DFT results

(010) Rh3CuZn2 surface (Cmmm, no. 65), t_film = 6.3 Å; PBEsol; surface energy 2.01 J m⁻²
Ca2AuO2Br (R-3m, no. 166); r2SCAN; calculated width of the largest electronic gap close to E_F 3.253 eV; calculated HOMO-LUMO energy gap ΔE_HL 3.253 eV